{"compound": "PtSi64", "space_group": "R-3m", "system": "interstitial C", "method": "r²SCAN", "volume change on inserting one C atom [Å3]": 8.6, "change in total magnetization of the cell upon insertion of one C atom [Bohr magnetons]": 0.00}
{"compound": "Sr2Sn", "space_group": "Pnma", "system": "(001) surface", "method": "the study of adsorption in HSE06+D4 (starting from r2SCAN+rVV10's structures)", "adsorption energy E_ads of CO calculated using HSE06 with the D4 dispersion correction [eV]": -0.94}
{"compound": "Bi2Mg2Ba", "space_group": "P-3m1", "system": "carriers: holes", "method": "HSE06 with spin-orbit coupling where it matters, at 300 K", "valence-band DOS effective mass md* from HSE06 [m0]": 0.22}
{"compound": "rock-salt LaP", "space_group": "Fm-3m", "method": "r2SCAN+rVV10", "formation energy from the elements [eV/atom]": -1.8, "experiment": "formation enthalpy = -72.2 kcal/mol (NaCl type)"}
{"compound": "CaGa2O(BO3)2", "space_group": "R32", "system": "(0001) surface", "method": "r²SCAN", "surface energy per unit area [J/m²]": 0.9}
{"compound": "thortveitite-type Sc2Ge2O7", "space_group": "C2/m", "method": "r²SCAN", "self-trapping energy of the hole polaron [eV]": 1.42, "hole polaron level above the VBM [eV]": 3.13}
{"compound": "Ca4RhZr3V8O32", "space_group": "I-42m", "method": "r²SCAN", "density [g/cc]": 4.00, "energy above the convex hull of competing phases [meV atom⁻¹]": 85, "cohesion energy [eV/atom]": 6.12}
{"compound": "NiBi12O20", "space_group": "I23", "method": "r²SCAN", "formation energy from the elements [eV/atom]": -1.2}
{"compound": "SrCa3O4", "space_group": "R-3m", "method": "HSE", "formation energy from the elements [eV/atom]": -2.9}
{"compound": "HfTi6N7", "space_group": "R-3", "method": "r²SCAN", "shear modulus of elasticity [GPa]": 189, "elastic modulus [GPa]": 465}
{"compound": "SnAu3P7", "space_group": "P2_1/m", "method": "r²SCAN", "density [g/cc]": 7.19, "energy above the convex hull of competing phases [meV atom⁻¹]": -8, "cohesion energy [eV/atom]": 3.52}
{"compound": "AuGa", "space_group": "P21/m", "method": "r²SCAN", "formation energy from the elements [eV/atom]": -0.2}